Simulation summary

Formula	Case	Method	Remark	Result
TS for inward diffusion of O at Cu(110)	O coverage 1.8 atoms/nm², between the most stable subsurface sites at depths of up to 2.15 Å and 2.15–4.3 Å	rev-vdW-DF2	-	vibrational frequency of O in the fixed host (lower of two modes across the path) 401 cm⁻¹; vibrational frequency of O in the fixed host (higher of two modes across the path) 527 cm⁻¹
saddle point for O migration into the Al/Sc-terminated (111) surface of Al3Sc	9 O adatoms per cell (10.3 per nm²), the least tightly bound one between its lowest-energy adsorbed and absorbed (up to 2.15 Å deep) states, the rest staying on the surface	rev-vdW-DF2	the layer reconstructs the surface, and other reconstructions may be lower	vibrational frequency of O in the fixed host (lower of two modes across the path) 409 cm⁻¹; vibrational frequency of O in the fixed host (higher of two modes across the path) 512 cm⁻¹
atomic O on the Al-terminated θ-CuAl2(001) surface	least tightly bound of 4 adsorbed O per cell (5.5 per nm²), on its energetically most favorable site, with the others kept on the surface	rev-vdW-DF2	-	vibrational frequency of O in the fixed host (lowest of three modes) 358 cm⁻¹; vibrational frequency of O in the fixed host (middle of three modes) 415 cm⁻¹; vibrational frequency of O in the fixed host (highest of three modes) 484 cm⁻¹